DFT results

| Compound | Space group | System | Theory | Minimum In–In separation [Å] |
|---|---|---|---|---|
| As14In2Te19 | P1 | middle pair | rVV10 | 4.317 |
| Ga9In2Zn10Cu3La6 | P1 | middle pair | r2SCAN meta-GGA | 4.477 |
| In2Al16Cu9Ag9 | Cm | close pair | r2SCAN meta-GGA | 3.029 |